Computed values

crystal & space group & case & functional & remark & surface energy [J/m²] \\
\hline
ZrV17B36 & P6/mmm & (10-12) surface & GGA-PBEsol & - & 3.27 \\
MgAl4SiAs6 & P-421m & (111) surface & r²SCAN & may be polar & 1.01 \\
B12 Si2 Sm3(131) surface & Cmmm, No. 65 & - & r²SCAN & - & 1.61 \\
La2 O7 Sc3(010) surface & C2/m, No. 12 & - & r²SCAN & - & 1.25 \\
Mg3 O12 S2 Se1(101) surface & Cmcm, No. 63 & - & r²SCAN & - & 0.77 \\
Pt1 Sn1 Sr1(20-21) surface & P-62m, No. 189 & - & GGA-PBEsol & - & 0.86 \\
N3 Sm1 W1(100) surface & Pna2₁, No. 33 & - & r²SCAN & - & 1.34 \\
Hf2 N5 Sc2 Zr1(110) surface & I4/mmm, No. 139 & - & r²SCAN & - & 1.58 \\